monoclinic FrSiS3 in Cc by r²SCAN+rVV10 -> mean Bader charge (Fr) 0.84 e, mean Bader charge (Si) 2.65 e, mean Bader charge (S) -1.16 e
cubic Li2CdSb in Fm-3m by r2SCAN meta-GGA -> states at Fermi level with spin-orbit coupling 0.24 per eV per atom
monoclinic La4C2N5 in C2/m by r2SCAN meta-GGA (remark: metallic, and in good metals electrons carry most of the heat) -> bulk over shear modulus 1.99, longitudinal sound speed 5.94 km/s, transverse sound speed 3.26 km/s, mean sound speed 3.63 km/s, Debye temperature 443 K, minimum lattice thermal conductivity 1.2 W/(m K)
tetragonal Tl6SCl4 in P4/mnc by r²SCAN+rVV10 -> distance to the next valence band 0.38 eV
TiSe in P-6m2 by r2SCAN meta-GGA -> shear modulus 85.8 GPa, Young's modulus 209 GPa, Poisson ratio 0.22, density 6.16 g/cm³, hydrostatic bulk modulus 121 GPa, universal anisotropy index 0.57
cubic Fr2AgBiF6 in Fm-3m by r²SCAN+SOC -> valence spin splitting 0.00 meV, valence spin splitting coefficient α 0.00 eV Å, conduction spin splitting 0.00 meV, conduction spin splitting coefficient α 0.00 eV Å
Hf2ZrNiIr2Al3 in Amm2 by r2SCAN meta-GGA -> calculated band gap with spin-orbit coupling 0.00 eV
Co3Cu in R-3m by r2SCAN meta-GGA -> states at the Fermi level 0.70 per eV per atom
triclinic Fe2ScSnO6 in P1 by r²SCAN+U -> net spin moment (with spin-orbit coupling) 1.00 μB per formula unit
tetragonal TaPd2Pt in I4/mmm by r2SCAN meta-GGA -> absorption of a small sphere in water (400 to 700 nm) 5.9 μm²/μm³, absorption of a small sphere in water (700 to 1350 nm) 3.7 μm²/μm³
orthorhombic La3Pd2Sn3 in Cmcm by r2SCAN meta-GGA -> interband ε2 (3 eV) 12, interband ε2 (5 eV) 8.5
monoclinic CaSn2GeTe4 in P2/m by HSE06 hybrid DFT -> calculated band gap 0.51 eV